Simulation summary

C7H7ClN2O3 [C2/c]; r2SCAN+rVV10; volume per atom: 11 Å^3/atom